Calculated properties

## InAlTeO6 (P-31c), electrons
HSE06 with spin–orbit coupling results
Seebeck coefficient at 600 K (doping 1e+18 per cm³): -432 μV/K
Seebeck coefficient at 600 K (doping 1e+19 per cm³): -239 μV/K
Seebeck coefficient at 600 K (doping 1e+20 per cm³): -84 μV/K

## orthorhombic BiAgSCl2 (Cmcm), p-type conduction
HSE06 with spin–orbit coupling results
Seebeck coefficient at 300 K (doping 1e+18 per cm³): 535 μV/K
Seebeck coefficient at 300 K (doping 1e+19 per cm³): 340 μV/K
Seebeck coefficient at 300 K (doping 1e+20 per cm³): 176 μV/K
Seebeck coefficient at 300 K (doping 1e+21 per cm³): 87 μV/K